{"compound": "CsAuCl3", "space_group": "#114", "method": "HSE", "calculated E_gap [eV]": 2.50}
{"compound": "VBr4F", "space_group": "#42", "method": "HSE", "calculated E_gap [eV]": 1.46}
{"compound": "NaGaF4", "space_group": "#88", "method": "r2SCAN0", "calculated E_gap [eV]": 9.40}
{"compound": "SrIn2P2", "space_group": "#194", "method": "GW (G0W0 from r2SCAN)", "calculated E_gap [eV]": 1.04}
{"compound": "W2Te3S", "space_group": "Pm", "method": "HSE", "calculated E_gap [eV]": 1.23}
{"compound": "KCuCl3", "space_group": "#63", "method": "HSE", "calculated E_gap [eV]": 2.54}
{"compound": "Mn2VCl6", "space_group": "#162", "method": "GGA-PBE", "calculated E_gap [eV]": 1.21}
{"compound": "LiTiReAs", "space_group": "F-43m", "method": "r²SCAN", "calculated E_gap [eV]": 0.00}
{"compound": "Ti3Re3Si2B", "space_group": "#189", "system": "treated as non-magnetic", "method": "r²SCAN", "calculated E_gap [eV]": 0.00}
{"compound": "Ba2CdUO6", "space_group": "#225", "method": "r²SCAN", "calculated E_gap [eV]": 2.03}
{"compound": "Cs2ZnSi", "space_group": "Cmcm", "method": "r²SCAN", "calculated E_gap [eV]": 0.79}
{"compound": "Cs4AuI3", "space_group": "Pm-3m", "method": "HSE", "calculated E_gap [eV]": 3.84}